DFT-r2SCAN gives a (1 0 0)-oriented cubic Li₃LaTi₂Nb₂O₁₂ surface (space group Pn3̄, no. 201) an E_surf of 1.1 J/m^2.
DFT-r2SCAN predicts that a (1 0 0)-oriented zincblende MnSe surface (space group F4̄3m, no. 216) has an E_surf of 0.7 J/m^2.